## (2×2)-O_hcp/Ru(0001) at θ_O = 0.25, surface Ru atom (bonded to 9 Ru, and to P of the adsorbate; 1.2 Å below the adsorbate-free surface's top heavy atom) beside intact adsorbed PH3, adsorbed at a surface density of 0.99 × 10¹⁴ per cm²
r2SCAN+rVV10 results
remark: at best metastable, as a reacted form is lower
minimum Ru–Ru bond length: 2.60 Å
d_max(Ru–Ru): 2.71 Å
Ru–P(ads) bond length: 2.30 Å